DFT results

gaseous Hf(OMe)2(SMe), name: (methanethiolato)dimethoxohafnium | ωB97M-V//ωB97X-D3(BJ) (remark: not checked against measurements) | adiabatic IP 6.03 eV